Compound	Space group	Case	Functional	Remark	Adsorption energy of H2O on a metal or metalloid ion less that of NH3 [eV]
Ni-diopside (CaNiSi₂O₆)	-	(110)-oriented surface	r²SCAN+U	with the H2O and NH3 split	-0.76
orthorhombic Ba₂U₂O₇(001) surface	Imma	-	r²SCAN	with the H2O and NH3 split	-0.75
rock-salt BaO	Fm-3m	(111) surface, on: cation	r²SCAN	with the H2O and NH3 split	-0.98
monoclinic FeTi₂O₅(101̄) surface	C2/c	on: cation	r²SCAN+U	with the H2O and NH3 split	-0.28
bunsenite (NiO)	-	(110)-oriented surface, on: cation	r²SCAN+U	with the H2O and NH3 split	-0.21
orthorhombic Sr₂MoO₄(001) surface	Cmce	on: cation	r²SCAN+U	with the H2O and NH3 split	-0.69
Sr3CaO4	Pm-3m	(100) surface	r²SCAN	with the H2O and NH3 split	-0.83